Calculated properties

According to a mean-field microkinetic model on r2SCAN+rVV10//rev-vdW-DF2 (worse than guessing on published processes), an AB thermal ALD cycle for Cu on Cu(111) with A = Cu(P(CH$_{3}$)$_{3}$)(acac) and B = (CH$_{3}$)$_{3}$CNH$_{2}$ (doses: 10 Pa for 2 s then 100 Pa for 10 s, with 5 s purges, acac: acetylacetonate) (remark: this model missed its lab check; the model has no sink for the precursor's carbon, so any that stays limits growth; no growth of Cu, with solid C favoured; that may be false, as this functional puts deposition too far uphill; a gap in growth may be false, as a full layer can jam in the model) has a net Cu growth per cycle (300 °C) of 0.00 atoms/nm² and a net Cu growth per cycle (400 °C) of 0.00 atoms/nm².